Calculated properties

At the r²SCAN+rVV10 level, the added Al atom (originally bonded to 5 F) carrying 2 tfac (the surface has 2 F fewer; tfac = trifluoroacetylacetonate) on α-AlF₃(01-12) with one extra AlF₃ formula unit (1.92 nm² cell) shows a Bader net atomic charge (NAC) of Al of 2.62 e, an overall QTAIM (Bader) charge of the ligands of -1.68 e, a Δz of the Al atom (positive outward) of 0.57 Å, a bond length from the Al atom to its nearest bonded surface atom of 1.74 Å and a CN of Al to the surface (remaining bonds, excluding ligands) of 2.